formula & space group & case & theory & remark & E_f [eV] \\
\hline
SrPt3 & R-3m & neutral O interstitial, 36-atom cell, Sr-rich & r²SCAN & - & -0.6 \\
Sn2CdPbTe4 & #10 & neutral Te vacancy (next to 1 Cd, 2 Pb and 3 Sn), 32-atom supercell, referenced to the pure elements & PBEsol & - & 1.9 \\
Co7Rh2NbTa2 & #99 & neutral antisite Ta on the Nb sublattice, 48-atom supercell, referenced to the pure elements & TM & doubtful: it includes the strain energy of another functional's geometry & -0.2 \\
AgEuP & #194 & neutral P vacancy, 24-atom supercell, referenced to the pure elements & SevenNet-0 (machine-learned potential) & - & 2.4 \\
La2Co2Si & R-3m & neutral La interstitial, 35-atom cell, from the pure elements & PBEsol & - & 0.8 \\
NbLa3O7 & #63 & neutral Nb vacancy, 44-atom supercell, referenced to the pure elements & SevenNet-l3i5+D3(BJ) (machine-learned potential) & - & 16.1 \\
Zn2Rh3MgO8 & #166 & neutral Rh vacancy, 28-atom supercell, referenced to the pure elements & HSE06 & doubtful: it includes the strain energy of another functional's geometry & 5.6 \\
AlTlF4 & #15 & neutral F vacancy (1-fold site), 24-atom supercell, referenced to the pure elements & HSE06 & doubtful: it includes the strain energy of another functional's geometry & 5.9 \\
Al5InSb6 & #156 & neutral Sb vacancy (site 4 of 6), 48-atom supercell, referenced to the pure elements & PET-OMat-S (machine-learned potential) & - & 3.2 \\
Ga4CuNi3Ca2 & #115 & neutral antisite Cu on the Ga sublattice (site 3 of 3), 30-atom supercell, referenced to the pure elements & PBEsol & - & 1.0 \\
AuI & #12 & neutral Au vacancy (site 1 of 2), 32-atom supercell, I-rich conditions & HSE06+D3(BJ) & doubtful: it includes the strain energy of another functional's geometry & 0.2 \\
Ir3Ti4 & #2 & neutral Ir vacancy (site 3 of 3), 28-atom supercell, Ti-rich conditions & r²SCAN+SOC & doubtful: it includes the strain energy of another functional's geometry & 0.3 \\